Formula, Space group, Method, Remark, Energy relative to the composition-weighted average of ScAlO₃ and ScGaO₃ in their R3̄ forms [meV per atom]
Sc2AlGaO6, R3, r2SCAN, doubtful: it includes the strain energy of another functional's geometry, 1.574